ZnCd3Te2Se2 (space group Cmm2) by PET-OMAD-S (machine-learned potential) → incompressibility 47 GPa
chalcopyrite cadmium germanium diarsenide(110) surface, slab thickness = 8.6 Å by SCAN → conduction band minimum below the vacuum level 4.44 eV
ZrSi5C6 (space group R3), neutral Si vacancy (site 3 of 3), 24-atom cell, from the pure elements by revPBE (remark: doubtful: it includes the strain energy of another functional's geometry) → formation enthalpy 7.27 eV
Na5Cl4Br(11-20) surface (space group R-3m), slab thickness = 4.0 Å by DFT (PBEsol) → IP 6.31 eV
HfZrO4 (hafnium zirconate) (space group I4_1/a) by HSE06 hybrid DFT → calculated VBM–CBM gap 5.97 eV
γ-gallium monoselenide (space group R3m), neutral gallium vacancy defect (site 2 of 2), biaxially strained by -1% in the (0001) plane, cell of 28 atoms by PBE+D3(BJ) (remark: doubtful) → net spin magnetic moment per cell 0.159 μ_B, maximum atom-resolved spin moment 0.019 μ_B
GeSiC2 (space group R3m), neutral carbon interstitial, 28-atom simulation cell by DFT (PBE) → calculated maximum gap around the Fermi energy 0.859 eV, calculated electronic gap between occupied and empty levels 0.000 eV
GaIn3Se4 (space group Pm), nanosheet, 1 monolayer by PBE+D3(BJ) (remark: doubtful) → IP 6.01 eV
Sn2Si3Ge5 (space group Imm2) by r2SCAN meta-GGA → length of lattice vector a 4.069 Å, b-axis length 20.35 Å, lattice parameter c 5.786 Å, calculated density 4.748 g/cm^3, average nearest-neighbour interatomic distance 2.448 Å, average distance from Sn to its 4 nearest neighbors 2.617 Å
In2GaAlN4 (space group P3m1), (11-20) surface, 8.4 Å film by DFT (PBE) → γ_surf 1.24 J/m^2
Th2Al (space group I4/mcm), (101) surface, 11.2 Å film by r2SCAN+SOC → E_vac − E_F 3.17 eV
SnSi2CGe2 (space group Cm), (010) surface, 3.7 Å film by DFT (PBE) → conduction band minimum below the vacuum level 4.06 eV
ZnS (zinc monosulfide) (space group R3m), bromine substitutional on sulfur, doped at 1 in 16, biaxially strained by -1% in the (111) plane by DFT (PBEsol) → length of lattice vector a 3.748 Å, lattice parameter c 9.528 Å, average distance from the dopant site to its 4 nearest neighbors 2.613 Å, relative variation of the volume per atom 2.038 %
NbTaLi2O6 (space group R-3) by DFT (PBE) → Debye temperature (elastic) 609.5 K
MnP-type iron(III) phosphide(100) surface (space group Pnma), slab thickness = 5.1 Å by r2SCAN meta-GGA (remark: not the ground state; doubtful) → E_vac − E_F 4.98 eV
Ni23B6 (space group Fm-3m), neutral nickel interstitial, B-rich environment, 29 atoms per supercell by PET-OMat-S (machine-learned potential) → formation enthalpy 1.57 eV
rock-salt ScN (space group Fm-3m), neutral Sc vacancy, 32-atom cell, Sc-rich by SevenNet-l3i5 (machine-learned potential) → formation enthalpy 8.38 eV
In3P2As (space group Imm2) by PET-OMat-S (machine-learned potential) → modulus of rigidity (Hill average) 29.69 GPa, VRH-averaged elastic modulus E 75.29 GPa
IrPt3Si4 (space group Cm) by WC (remark: doubtful: it includes the strain energy of another functional's geometry) → ΔE_f -0.75 eV atom⁻¹
RbF (space group Fm-3m), (001) surface, 8.2 Å film by DFT-LDA → conduction band minimum below the vacuum level 0.97 eV
1T-NbSe2 (space group P-3m1) by PBE+D3(BJ) → length of lattice vector a 3.424 Å, lattice parameter c 6.105 Å, calculated density 6.720 g/cm^3, average nearest-neighbour interatomic distance 2.596 Å, average interlayer distance d 6.105 Å [observed: a = 3.53, c = 6.29 Å (CdI2 type, listed with 1050 C); NbSe2 (hexagonal, P63/mmc): density 6.3 g/cm³ (298 K)]
fcc gold by DFT (PBE) (remark: doubtful: the k-mesh, or the interpolation on it, may be too coarse) → near-Fermi-level density of states (DOS, window half-width ≈ 0.4 eV) 0.254 states/eV per atom
Cu (space group Fm-3m), (110) surface, 6.3 Å film by DFT (PBEsol) → γ_surf 1.87 J/m^2 [observed: Cu (Fm-3m): mean surface energy 1.7 J/m² (approximate, solid-vapour)]
Cu2SrO3(100) surface (space group Pmmn), slab thickness = 4.0 Å by r2SCAN meta-GGA → conduction band minimum below the vacuum level 4.38 eV